Calculated properties

Experiment gives PbCN2 (Pnma) a density of 6.6 g/cm³ (293 K). According to r2SCAN+rVV10, PbCN2 (C2/m) has a density of 6.34 g/cm³, an energy above competing phases of 66 meV/atom and a cohesive energy of 5.06 eV/atom.

At the PBEsol level, Mg2Cu3Zn (R-3m) shows a logarithmic mean energy of the phonons that couple of 17.7 meV and a product of λ and the phonons' mean square energy of 104 meV².